Calculated properties

KTbTe4 (space group P4/nbm, No. 125) by r2SCAN+rVV10 -> nearest neighbours (Te–Te) 2.80 Å, nearest neighbours (Tb–Te) 3.20 Å, nearest neighbours (K–Te) 3.60 Å
Co3Mn3V2O16 (space group P1, No. 1) by r2SCAN+U -> nearest neighbours (V–O) 1.73 Å, nearest neighbours (Co–O) 1.83 Å, nearest neighbours (Mn–O) 1.85 Å